Calculated properties

Q: What does DD-PBE0 on HSE06 geometries give for Ag at the Zn position (Ag_Zn) in wurtzite ZnO [P63mc] (charge 0, spin 1/2, about C3v symmetry, nucleus: Ag with 4 O at 2.08 to 2.21 Å, part of the defect and with the most spin) (remark: transition-metal guests' couplings missed their lab check; the orbital term is left out, and may be large)?
A: The a_iso(¹⁰⁷Ag) is 100 MHz and the b(¹⁰⁷Ag) (A∥ = a + 2b) is -33.6 MHz.

Task: estimate the PBEsol on HSE06 geometries result for Ag at an interstitial site (Ag_i) in alpha-quartz SiO2 (charge +2, spin 1/2, about C2 symmetry, nucleus: Ag with 6 O at 2.06 to 2.50 Å, part of the defect and with the most spin) (remark: transition-metal guests' couplings missed their lab check; the orbital term is left out, and may be large).
Answer: a_iso(¹⁰⁷Ag) -50.5 MHz and b(¹⁰⁷Ag) (A∥ = a + 2b) -28.8 MHz

Q: What does PBEsol on HSE06 geometries give for Ag at the Ga position (Ag_Ga) in Ga1 In1 O4 Zn1 [P2/m] (Ga and Zn ordered in rows, charge -1, spin 1/2, about Cs symmetry, nucleus: Ag with 5 O at 2.09 to 2.23 Å, part of the defect and with the most spin) (remark: transition-metal guests' couplings missed their lab check; the orbital term is left out, and may be large)?
A: The a_iso(¹⁰⁷Ag) is 34.7 MHz and the b(¹⁰⁷Ag) (A∥ = a + 2b) is -29.0 MHz.